Calculated properties

* SiSeBr2 (No. 12): rVV10 volume per atom 27.0 Å^3/atom